r2SCAN run on Mn6GaAgN2 (Fm-3m) finished: DOS near EF (about ±0.2 eV) = 0.585 states/eV per atom, spin polarisation in the vicinity of the Fermi level = -31.70 %, highest spin moment of any atom = 3.058 μ_B
LDA+SOC run on alpha-MoB2 (P6/mmm) finished: DOS near EF (about ±0.2 eV) = 0.495 states/eV per atom, avg. Fermi velocity vF = 6.409 10⁵ m/s
r2SCAN run on tetragonal MoZrC2 (P4/mmm) finished: DOS near EF (about ±0.2 eV) = 0.394 states/eV per atom, avg. Fermi velocity vF = 6.722 10⁵ m/s
PBE run on orthorhombic VNbTiN3 (Imm2), under uniaxial strain of +3% in the [100] direction finished: DOS near EF (about ±0.2 eV) = 0.614 states/eV per atom, spin polarisation in the vicinity of the Fermi level = 23.52 %, highest spin moment of any atom = 0.894 μ_B, strain energy Es = 9.287 meV atom⁻¹, uniaxial normal stress (compression negative) = 9.664 GPa
PBE run on gamma-CuTi-type AgTi, under uniaxial strain of +0.75% in the [100] direction finished: DOS near EF (about ±0.2 eV) = 0.435 states/eV per atom, avg. Fermi velocity vF = 4.190 10⁵ m/s
vdW-DF run on tetragonal ordered InAs0.5Sb0.5 (P-4m2) finished: DOS near EF (about ±0.2 eV) = 0.479 states/eV per atom, avg. Fermi velocity vF = 8.755 10⁵ m/s
PBEsol run on tetragonal InAuMnZr (P4mm) finished: DOS near EF (about ±0.2 eV) = 0.788 states/eV per atom, avg. Fermi velocity vF = 3.261 10⁵ m/s, spin polarisation in the vicinity of the Fermi level = -47.39 %, highest spin moment of any atom = 3.143 μ_B
PBEsol run on orthorhombic Ni2CoSi6 (Immm), under uniaxial strain of -1.5% in the [100] direction finished: DOS near EF (about ±0.2 eV) = 0.143 states/eV per atom, strain energy Es = 1.977 meV atom⁻¹, uniaxial normal stress (compression negative) = -3.417 GPa